Computed values

Pb2NiF6 (P-3m1), on the lattice of Ba2NiF6 by PBEsol => magnetic moment 0.2 μB per atom
Mn4NiGa5 (P4/mmm) by r²SCAN => magnetic moment 1.1 μB per atom
Fe7Co9 (I4/mmm) by PBEsol (remark: doubtful) => magnetic moment 0.5 μB per atom
CrRuP (Pnma), at 7.5 GPa by BLYP => magnetic moment 0.0 μB per atom